DFT results

At the DFT-r2SCAN level, a neutral tin monovacancy (V_Sn) (7-fold site) in Pt3 Sn4 [No. 166] (in the tin-rich limit, using a cell of 28 atoms) shows a defect formation energy of 1.10 eV.

At the mBEEF level, a neutral Cd vacancy (site 4 of 5) in Cd5ZnSe4Te2 [Cm] (36-atom cell) shows a calculated widest gap near the Fermi level of 1.336 eV and a calculated gap between filled and empty levels of 0.000 eV.